DFT-PBEsol gives CeRh6Si4 in P-6m2, hexagonal a volume per atom of 14 Å3/atom.